| Compound | Symmetry | System | Theory | Result |
|---|---|---|---|---|
| hexagonal Al1 C2 Cr2 Ti1 | #194 | - | PBEsol+SOC | density of states within about 0.4 eV of the Fermi level 0.696 states/eV per atom; largest spin moment on one atom 0.995 μB; largest orbital moment on one atom, in size 0.005 μB |
| CrZn3Se4 | P-43m | spins alternating (111) planes | r²SCAN | density of states within about 0.4 eV of the Fermi level 0.438 states/eV per atom; largest spin moment on one atom 3.655 μB |
| orthorhombic Co2 Ni1 Ru3 Ti1 W1 | #24 | P = 2 GPa | vdW-DF-cx | density of states within about 0.4 eV of the Fermi level 1.001 states/eV per atom |
| orthorhombic Be1 Cu2 Pb1 Se4 | #42 | - | PBEsol | density of states within about 0.4 eV of the Fermi level 0.446 states/eV per atom |